Simulation summary

crystal; symmetry; theory; largest harvesting figure e31,f²/ε [GPa]; hydrostatic piezoelectric coefficient [pC/N]; largest piezoelectric shear coefficient [pC/N]; largest coupling of a shear thickness vibration [%]
BaSb2O(BO3)2; Pnma; a symmetry test for piezoelectricity; 0.0; 0.0; 0.0; 0.0